Relaxed structures from a DFT study of Cd on Zn's site at the threading screw (c-type) dislocation in ZnO (P63mc)

They can include metastable forms and reference structures, such as a clean host or a free molecule. Learned potentials proposed many of the starting structures, and made any amorphous part.

The host after the guest has left (336 O and 336 Zn atoms), relaxed in r2SCAN:
672
Lattice="17.7143 -19.567 2.6031 20.9673 19.567 -2.603 0 0 10.4225" pbc="T T T"
O 27.645 12.13 -1.484
O 18.023 12.128 -1.36
O 24.438 12.14 -1.286
O 16.396 14.919 -1.311
O 21.222 12.134 -1.243
O 19.596 14.965 -1.113
O 22.825 14.957 -1.078
Zn 14.751 10.242 -1.038
Zn 27.693 10.25 -0.912
Zn 16.391 7.483 -0.842
Zn 26.065 7.46 -0.784
Zn 17.994 10.25 -0.769
Zn 16.357 13.01 -0.807
O 21.191 17.763 -0.796
Zn 19.604 7.446 -0.661
Zn 21.221 10.25 -0.662
Zn 24.455 10.257 -0.71
Zn 26.084 13.047 -0.695
Zn 17.986 4.654 -0.576
Zn 24.459 4.652 -0.553
Zn 22.841 7.451 -0.643
Zn 22.837 13.049 -0.576
Zn 19.598 13.053 -0.611
Zn 21.221 4.659 -0.483
Zn 17.947 15.827 -0.468
Zn 21.208 15.834 -0.366
Zn 19.616 1.879 -0.238
Zn 22.841 1.877 -0.232
O 35.659 1.873 -0.236
O 5.133 4.656 -0.097
Zn 1.884 0.896 0.121
Zn 5.117 0.888 0.112
O 8.306 4.777 0.099
Zn 14.596 -0.889 0.186
Zn 8.315 0.845 0.202
Zn 37.333 0.887 0.177
O 32.458 1.92 0.236
O 9.768 2.128 0.185
O 34.108 4.702 0.231
O 29.078 -2.089 0.301
Zn 27.573 -0.854 0.253
Zn 34.131 0.802 0.372
O 9.996 7.467 0.433
Zn 16.348 -3.663 0.52
Zn 6.733 3.665 0.514
O 11.453 -4.641 0.622
Zn 26.046 -3.675 0.564
O 11.649 4.65 0.615
O 11.6 10.277 0.588
O 30.833 4.645 0.701
O 30.941 -4.661 0.759
Zn 11.539 1.541 0.764
O 13.215 7.474 0.802
Zn 13.13 -3.586 0.861
Zn 30.735 -1.311 0.904
Zn 9.83 3.923 0.939
Zn 8.286 6.582 0.87
O 29.241 7.453 0.91
O 14.806 10.293 0.944
Zn 27.61 -6.557 0.967
Zn 29.15 -3.892 1.046
Zn 32.586 3.798 1.002
O 8.276 -4.61 1.097
O 29.177 1.845 1.09
O 13.445 1.995 1.088
O 14.835 4.699 1.146
O 16.424 7.478 1.137
O 27.628 10.247 1.068
Zn 11.566 -6.493 1.246
O 9.955 -1.711 1.21
O 27.598 4.66 1.168
Zn 11.541 6.528 1.232
O 26.014 7.454 1.195
O 18.012 10.297 1.209
O 16.385 13.139 1.168
Zn 30.989 1.389 1.277
Zn 30.917 6.524 1.342
O 19.608 7.446 1.318
O 22.819 7.446 1.337
O 21.213 10.276 1.316
O 24.419 10.279 1.269
O 26.031 13.093 1.287
Zn 9.951 -9.315 1.383
Zn 30.851 -6.537 1.372
O 5.091 -4.611 1.417
O 32.533 -1.917 1.351
O 17.993 4.613 1.404
O 24.428 4.617 1.43
Zn 13.138 9.344 1.407
O 19.603 13.112 1.366
O 22.813 13.094 1.402
Zn 9.97 -3.688 1.515
O 21.211 4.619 1.498
Zn 29.302 9.325 1.538
O 17.963 15.932 1.506
Zn 8.347 -6.507 1.619
O 6.703 -1.81 1.592
O 26.07 1.801 1.624
Zn 29.279 3.784 1.575
Zn 14.727 12.151 1.588
O 21.192 15.899 1.611
O 16.357 1.769 1.666
O 19.595 1.804 1.745
Zn 13.149 3.827 1.664
Zn 14.755 6.589 1.667
Zn 27.678 6.555 1.711
Zn 16.362 9.355 1.726
Zn 32.408 -3.818 1.813
O 3.48 -1.808 1.761
O 35.627 -1.785 1.791
O 22.838 1.805 1.75
Zn 26.053 9.325 1.806
Zn 27.66 12.087 1.755
Zn 17.97 6.521 1.912
Zn 24.445 6.521 1.948
Zn 19.587 9.329 1.905
Zn 22.825 9.326 1.934
Zn 24.441 12.13 1.947
Zn 17.956 12.155 1.867
Zn 16.275 14.982 1.883
Zn 6.753 -3.741 2.014
Zn 16.336 3.722 2
Zn 26.069 3.733 2.035
Zn 21.209 6.525 2.011
Zn 21.197 12.129 1.987
O 17.93 -0.996 2.083
O 21.208 -0.984 2.071
O 24.472 -0.991 2.101
O 1.876 0.976 2.104
O 5.135 0.982 2.1
Zn 19.551 14.935 2.122
Zn 3.496 -3.735 2.191
O 14.564 -1.052 2.221
O 27.688 -0.98 2.245
O 8.359 1.012 2.204
O 37.301 0.975 2.159
Zn 19.583 3.732 2.178
Zn 22.828 3.731 2.186
Zn 22.812 14.917 2.152
Zn 8.256 -0.925 2.287
Zn 11.057 -0.639 2.269
Zn 14.637 0.956 2.288
Zn 27.699 0.963 2.269
O 19.585 -3.755 2.364
O 22.844 -3.754 2.388
O 34.032 0.943 2.352
Zn 21.16 17.7 2.42
O 19.598 -14.914 2.454
O 16.328 -3.756 2.499
Zn 33.904 -1.054 2.513
Zn 1.864 -0.956 2.516
Zn 5.113 -0.96 2.457
Zn 37.272 -0.967 2.538
Zn 17.965 0.944 2.454
Zn 21.213 0.946 2.481
Zn 24.465 0.95 2.454
O 6.756 3.756 2.504
O 16.344 -14.913 2.556
O 17.977 -12.128 2.641
O 21.22 -12.117 2.611
O 19.598 -9.324 2.644
O 17.974 -6.528 2.61
O 21.215 -6.528 2.558
O 26.104 -3.738 2.553
O 24.435 -12.068 2.733
O 22.831 -9.303 2.68
O 24.47 -6.526 2.664
O 11.549 1.121 2.71
O 14.746 -12.097 2.824
O 16.365 -9.332 2.759
O 14.73 -6.572 2.817
O 13.08 -3.798 2.85
Zn 19.573 -1.831 2.795
Zn 22.829 -1.828 2.814
Zn 3.506 1.826 2.825
O 8.354 6.571 2.845
O 26.087 -9.307 2.877
O 27.704 -6.496 2.947
Zn 16.296 -1.808 2.851
O 30.861 -0.525 2.893
Zn 6.722 1.825 2.926
O 9.954 3.851 2.89
Zn 17.994 -15.885 3.037
Zn 21.219 -15.889 3.009
O 13.11 -9.316 3.022
O 29.329 -3.686 2.993
Zn 26.054 -1.805 2.956
Zn 35.718 1.787 2.986
O 32.451 3.707 2.978
O 9.995 9.325 3.034
O 11.489 -12.113 3.14
Zn 17.98 -4.62 3.12
Zn 21.208 -4.623 3.062
Zn 5.109 4.637 3.124
Zn 14.783 -15.903 3.217
Zn 19.61 -13.082 3.195
Zn 22.823 -13.079 3.242
Zn 19.604 -7.441 3.23
O 11.492 -6.506 3.227
Zn 24.443 -4.618 3.152
Zn 9.822 1.92 3.233
O 11.603 6.498 3.214
Zn 16.388 -13.079 3.3
Zn 18.005 -10.271 3.308
Zn 21.215 -10.259 3.272
Zn 22.82 -7.422 3.262
Zn 14.778 -4.671 3.318
Zn 29.186 -1.751 3.283
O 30.785 0.947 3.253
O 30.855 6.478 3.326
Zn 24.417 -10.218 3.396
O 9.886 -9.31 3.363
Zn 16.401 -7.453 3.353
O 30.92 -6.453 3.356
Zn 13.194 -1.935 3.411
Zn 32.672 1.822 3.441
Zn 34.159 4.643 3.444
Zn 8.259 4.685 3.404
O 13.207 9.297 3.386
Zn 14.785 -10.239 3.495
Zn 26.036 -7.426 3.456
Zn 27.632 -4.601 3.474
O 9.762 -3.837 3.485
O 29.249 9.298 3.519
Zn 13.186 -13.021 3.559
Zn 13.17 -7.444 3.649
O 8.247 -6.547 3.6
O 13.146 3.587 3.633
O 29.234 3.669 3.568
O 14.791 6.46 3.641
O 14.818 12.115 3.564
Zn 27.646 -10.232 3.659
O 27.639 6.491 3.691
Zn 9.929 7.454 3.65
O 16.41 9.29 3.702
O 27.63 12.103 3.734
Zn 11.559 -10.25 3.799
Zn 29.246 -7.419 3.784
Zn 11.543 -4.618 3.82
O 32.445 -3.519 3.79
O 26.03 9.302 3.785
Zn 11.543 10.266 3.821
O 18.018 12.121 3.843
Zn 11.48 4.642 3.869
Zn 30.939 4.617 3.927
O 18.004 6.464 3.89
O 24.433 6.466 3.927
O 19.619 9.293 3.883
O 22.83 9.3 3.913
O 24.437 12.137 3.926
O 16.418 14.956 3.858
Zn 9.95 -7.45 4.015
Zn 30.793 -4.605 4.003
O 6.67 -3.648 4.005
O 11.343 -1.384 3.976
O 16.378 3.644 3.978
O 26.049 3.626 4.019
O 21.221 6.478 3.988
Zn 13.125 7.443 4.049
O 21.223 12.126 3.967
Zn 29.313 7.436 4.135
O 19.607 14.952 4.104
O 22.835 14.954 4.133
O 3.45 -3.672 4.171
O 19.599 3.672 4.155
O 22.825 3.666 4.164
Zn 14.75 10.245 4.175
O 8.169 -0.794 4.268
O 27.623 0.748 4.286
O 14.625 0.837 4.288
Zn 12.79 1.727 4.347
Zn 29.132 1.911 4.328
Zn 14.695 4.611 4.338
Zn 27.687 10.224 4.308
Zn 8.268 -4.761 4.379
Zn 9.55 -2.142 4.357
O 5.043 -0.879 4.436
O 17.949 0.886 4.431
O 24.441 0.863 4.435
Zn 27.678 4.667 4.388
Zn 16.353 7.433 4.365
Zn 26.064 7.446 4.429
Zn 17.979 10.24 4.431
Zn 16.361 13.048 4.368
O 21.215 17.761 4.403
O 1.82 -0.892 4.495
O 33.849 -0.869 4.497
O 37.23 -0.888 4.517
O 21.206 0.888 4.46
Zn 19.589 7.437 4.545
Zn 21.215 10.241 4.547
Zn 24.452 10.253 4.5
Zn 26.081 13.051 4.517
Zn 5.092 -4.651 4.642
Zn 17.946 4.636 4.636
Zn 22.837 7.441 4.568
Zn 19.594 13.04 4.595
Zn 22.836 13.046 4.634
Zn 21.209 4.649 4.726
Zn 24.463 4.635 4.659
Zn 17.964 15.825 4.736
O 16.36 -1.878 4.839
O 19.613 -1.876 4.777
O 22.891 -1.877 4.797
Zn 32.044 -1.799 4.755
O 3.509 1.872 4.806
Zn 16.254 1.853 4.796
Zn 21.217 15.833 4.836
Zn 6.665 -1.872 4.913
O 26.222 -1.869 4.944
Zn 35.549 -1.848 4.941
Zn 26.083 1.835 4.878
O 6.81 1.861 4.911
O 17.97 -15.819 5.018
O 21.222 -15.817 4.99
O 21.238 -4.647 5.043
Zn 3.45 -1.877 4.997
Zn 19.569 1.87 4.963
Zn 22.832 1.864 4.974
O 35.616 1.856 4.976
O 17.975 -4.649 5.1
O 24.518 -4.642 5.136
O 5.153 4.644 5.107
O 14.717 -15.842 5.198
O 19.604 -13.037 5.175
O 22.845 -13.024 5.223
O 19.606 -7.442 5.21
O 22.86 -7.425 5.242
O 29.718 -1.824 5.2
O 10.136 1.881 5.163
O 16.35 -13.042 5.281
O 17.99 -10.258 5.286
O 21.228 -10.233 5.252
O 16.385 -7.486 5.331
O 14.794 -4.771 5.298
Zn 17.992 -0.893 5.303
Zn 21.244 -0.905 5.296
Zn 24.521 -0.906 5.331
Zn 1.878 0.899 5.332
Zn 5.143 0.891 5.328
O 24.468 -10.21 5.374
O 26.119 -7.423 5.434
O 27.816 -4.603 5.448
O 13.328 -2.122 5.385
Zn 27.91 -0.947 5.443
Zn 14.789 -0.848 5.403
Zn 8.486 0.884 5.409
Zn 37.302 0.886 5.393
O 32.439 2.005 5.387
O 8.408 4.652 5.373
O 34.102 4.716 5.421
Zn 17.978 -17.743 5.457
O 13.114 -13.036 5.537
O 14.733 -10.241 5.474
O 13.102 -7.457 5.632
Zn 19.612 -3.678 5.597
Zn 22.856 -3.683 5.613
Zn 34.056 0.821 5.569
O 10.006 7.447 5.63
Zn 19.605 -14.939 5.686
Zn 16.373 -3.664 5.711
Zn 6.745 3.661 5.744
Zn 16.381 -14.946 5.786
Zn 21.213 -12.114 5.843
O 11.497 -10.264 5.78
O 29.346 -7.446 5.762
Zn 18.001 -6.48 5.837
Zn 21.221 -6.476 5.791
O 11.446 -4.642 5.818
Zn 26.101 -3.672 5.787
O 11.634 4.642 5.841
O 11.599 10.248 5.8
Zn 18.001 -12.136 5.875
Zn 19.608 -9.298 5.876
Zn 22.82 -9.279 5.917
Zn 24.454 -6.471 5.899
O 30.807 4.636 5.92
Zn 24.408 -12.084 5.978
Zn 16.406 -9.334 5.996
O 9.878 -7.462 5.998
O 30.997 -4.634 5.981
Zn 11.554 -1.538 5.967
O 13.202 7.442 6.026
Zn 14.789 -12.119 6.053
Zn 26.051 -9.283 6.104
Zn 14.815 -6.575 6.069
Zn 13.267 -3.918 6.137
Zn 9.958 3.586 6.081
Zn 8.334 6.495 6.063
O 29.237 7.467 6.116
Zn 27.686 -6.455 6.156
Zn 29.35 -3.54 6.184
Zn 32.596 3.845 6.243
O 14.808 10.251 6.153
Zn 13.167 -9.324 6.252
O 9.645 -1.99 6.3
Zn 30.881 1.614 6.337
O 29.029 1.95 6.304
O 14.812 4.612 6.311
O 16.409 7.438 6.341
O 27.646 10.286 6.287
O 16.443 13.02 6.348
Zn 11.562 -12.133 6.372
Zn 11.554 -6.52 6.43
O 8.255 -4.692 6.354
O 13.138 1.714 6.417
O 27.57 4.696 6.367
O 26.012 7.478 6.406
O 18.026 10.24 6.41
Zn 11.524 6.495 6.468
Zn 30.909 6.529 6.549
O 19.616 7.429 6.525
O 22.826 7.443 6.547
O 21.226 10.264 6.526
O 24.428 10.287 6.478
O 26.053 13.107 6.497
Zn 9.953 -9.332 6.593
Zn 30.859 -6.494 6.602
O 5.092 -4.606 6.623
O 17.993 4.613 6.62
O 24.433 4.613 6.639
Zn 13.138 9.314 6.616
O 19.627 13.081 6.576
O 22.834 13.091 6.613
O 32.477 -1.72 6.734
Zn 13.118 3.691 6.728
O 21.218 4.614 6.706
O 18.024 15.899 6.724
O 16.385 1.809 6.794
Zn 14.742 6.508 6.84
Zn 29.308 9.337 6.751
Zn 14.75 12.11 6.783
O 21.236 15.891 6.816
Zn 8.336 -6.582 6.868
Zn 9.944 -3.823 6.871
O 6.732 -1.767 6.886
O 35.705 -1.799 6.933
O 19.603 1.806 6.946
O 26.072 1.768 6.863
Zn 29.235 3.851 6.867
Zn 27.671 6.581 6.931
Zn 16.364 9.315 6.926
Zn 32.456 -3.724 6.958
O 3.492 -1.803 6.978
O 22.843 1.799 6.957
Zn 26.07 9.349 7.017
Zn 17.972 6.52 7.12
Zn 19.609 9.305 7.117
Zn 22.843 9.322 7.143
Zn 18.008 12.079 7.082
Zn 16.435 14.797 7.135
Zn 6.753 -3.72 7.214
Zn 16.335 3.739 7.221
Zn 26.074 3.715 7.237
Zn 21.218 6.518 7.219
Zn 24.455 6.519 7.154
Zn 21.229 12.114 7.199
Zn 24.469 12.137 7.156
O 17.97 -0.987 7.292
O 21.24 -0.987 7.279
O 24.525 -1.005 7.314
O 1.884 0.98 7.314
O 5.161 0.994 7.312
Zn 19.619 14.899 7.328
O 17.942 -17.697 7.44
Zn 3.502 -3.732 7.406
O 14.744 -1.014 7.404
O 8.524 1.049 7.444
O 37.295 0.983 7.377
Zn 19.588 3.731 7.381
Zn 22.835 3.725 7.394
Zn 22.856 14.912 7.363
O 27.911 -1.108 7.451
Zn 8.456 -0.958 7.508
Zn 12.029 0.645 7.475
Zn 14.832 0.924 7.49
Zn 27.698 0.875 7.474
O 19.604 -3.754 7.577
O 22.861 -3.763 7.593
Zn 17.975 0.954 7.649
O 34.015 1.025 7.557
Zn 21.255 17.681 7.645
O 19.6 -14.92 7.666
O 16.347 -3.757 7.702
Zn 1.877 -0.951 7.727
Zn 37.321 -0.961 7.745
Zn 5.125 -0.946 7.681
Zn 34.163 -0.943 7.689
Zn 31.346 -0.568 7.681
Zn 21.216 0.945 7.688
Zn 24.456 0.936 7.675
O 6.767 3.754 7.723
O 16.337 -14.919 7.767
O 21.228 -12.128 7.822
O 17.981 -6.535 7.818
O 21.222 -6.536 7.769
O 26.116 -3.774 7.762
O 17.978 -12.134 7.853
O 19.602 -9.331 7.855
O 22.841 -9.324 7.893
O 24.47 -6.537 7.876
O 11.551 -1.12 7.91
O 14.747 -12.093 8.031
O 24.469 -12.12 7.954
O 16.369 -9.334 7.972
O 14.749 -6.565 8.046
Zn 19.607 -1.828 8.009
Zn 22.863 -1.837 8.015
Zn 3.522 1.831 8.028
O 8.364 6.571 8.038
O 26.085 -9.334 8.081
O 27.708 -6.558 8.131
O 13.144 -3.849 8.089
Zn 16.382 -1.825 8.124
Zn 26.139 -1.831 8.098
Zn 6.795 1.807 8.076
O 10.011 3.797 8.07
Zn 17.99 -15.888 8.247
Zn 21.228 -15.889 8.218
O 13.109 -9.314 8.232
O 29.366 -3.775 8.175
O 30.847 1.202 8.227
Zn 35.722 1.829 8.201
O 32.494 3.809 8.213
O 9.982 9.313 8.245
Zn 18.001 -4.628 8.32
Zn 21.225 -4.629 8.273
Zn 5.12 4.624 8.346
Zn 14.768 -15.906 8.415
Zn 19.612 -13.087 8.407
O 11.484 -12.109 8.354
Zn 19.611 -7.447 8.441
O 11.492 -6.492 8.413
Zn 24.451 -4.628 8.375
Zn 13.277 -1.918 8.429
O 11.599 6.507 8.449
Zn 16.385 -13.084 8.511
Zn 22.831 -13.091 8.456
Zn 18.008 -10.277 8.522
Zn 21.218 -10.268 8.484
Zn 22.825 -7.44 8.472
Zn 8.315 4.672 8.541
O 30.85 6.505 8.53
Zn 24.428 -10.259 8.6
O 9.889 -9.289 8.574
Zn 16.417 -7.461 8.578
O 30.925 -6.512 8.582
Zn 14.842 -4.677 8.603
Zn 27.659 -4.661 8.621
Zn 9.895 1.934 8.63
O 13.205 9.308 8.596
Zn 14.785 -10.238 8.707
Zn 26.036 -7.451 8.653
Zn 29.25 -1.931 8.748
Zn 32.631 1.921 8.676
O 13.321 3.836 8.698
Zn 34.203 4.691 8.676
O 29.249 9.311 8.73
Zn 13.188 -13.013 8.77
Zn 13.17 -7.439 8.85
O 8.302 -6.455 8.843
O 9.949 -3.582 8.84
O 29.223 3.687 8.835
O 14.839 6.547 8.821
O 14.819 12.111 8.767
Zn 27.643 -10.259 8.866
O 32.629 -3.827 8.916
O 27.637 6.501 8.909
Zn 9.922 7.445 8.872
O 16.426 9.324 8.906
Zn 11.557 -10.244 9.014
Zn 29.243 -7.449 9
Zn 11.544 4.621 9.04
O 26.036 9.316 8.995
Zn 11.531 10.244 9.03
Zn 11.617 -4.635 9.071
Zn 30.932 4.644 9.135
O 18.018 6.478 9.102
O 24.434 6.479 9.135
O 19.626 9.3 9.097
O 22.832 9.308 9.124
Zn 9.969 -7.433 9.247
Zn 30.855 -4.647 9.192
O 6.715 -3.643 9.193
O 11.741 1.373 9.19
O 16.41 3.648 9.211
O 26.038 3.653 9.219
O 21.227 6.484 9.199
Zn 13.138 7.45 9.242
O 3.492 -3.674 9.385
O 31.063 -1.29 9.379
O 19.62 3.674 9.361
O 22.829 3.673 9.373
Zn 29.309 7.45 9.351
Zn 8.401 -4.605 9.546
O 8.475 -0.839 9.508
O 14.909 0.791 9.471
O 27.651 0.785 9.476
Zn 29.319 1.825 9.47
Zn 6.739 -7.425 9.564
Zn 10.319 -1.723 9.561
O 18.028 0.875 9.628
Zn 13.531 2.14 9.566
Zn 27.674 4.67 9.608
Zn 14.816 4.76 9.593
O 1.893 -0.896 9.707
O 5.148 -0.889 9.659
O 37.352 -0.889 9.726
O 34.211 -0.843 9.666
O 21.229 0.885 9.667
O 24.446 0.876 9.652
Zn 32.789 -2.149 9.822
Zn 5.149 -4.635 9.855
Zn 6.846 -1.853 10.016
O 19.565 -1.878 9.991
O 22.82 -1.888 9.997
O 3.5 1.877 10.01
O 16.271 -1.864 10.108
O 26.051 -1.903 10.081
O 6.743 1.878 10.065
Zn 16.413 1.87 10.115
Zn 26.096 1.868 10.055
O 17.977 -15.813 10.226
O 21.229 -15.812 10.198
Zn 3.534 -1.876 10.201
Zn 35.768 -1.914 10.242
O 21.204 -4.652 10.253
O 17.939 -4.644 10.303
O 14.731 -15.81 10.396
O 19.599 -13.032 10.385
O 22.839 -13.037 10.434
O 19.583 -7.439 10.421
O 24.461 -4.659 10.355
O 12.942 -1.885 10.36
O 16.354 -13.028 10.49
O 17.974 -10.24 10.5
O 21.214 -10.237 10.462
O 22.832 -7.437 10.451
Zn 17.939 -0.894 10.521
Zn 21.195 -0.904 10.509
Zn 24.422 -0.898 10.535
O 24.445 -10.235 10.577
O 26.06 -7.481 10.634
O 16.343 -7.439 10.554
O 27.651 -4.755 10.602
O 14.682 -4.651 10.573
Zn 17.984 -17.736 10.662
O 13.127 -12.999 10.747
O 14.731 -10.22 10.685
O 13.086 -7.443 10.83
Zn 19.583 -3.68 10.806
Zn 22.818 -3.684 10.829
Zn 19.612 -14.936 10.897
Zn 16.396 -14.931 10.997
O 11.495 -10.247 10.992
O 29.313 -7.464 10.984
Zn 21.203 -6.48 11.002
Zn 18.001 -12.12 11.085
Zn 21.213 -12.118 11.054
Zn 19.601 -9.295 11.088
Zn 22.81 -9.29 11.124
Zn 17.985 -6.471 11.055
Zn 24.427 -6.486 11.104
Zn 24.411 -12.109 11.177
Zn 16.393 -9.296 11.205
O 9.887 -7.442 11.223
Zn 14.801 -12.093 11.268
Zn 26.023 -9.327 11.318
Zn 14.76 -6.491 11.265
Zn 13.164 -9.302 11.463
Zn 11.562 -12.118 11.58
O 17.962 -17.688 12.644
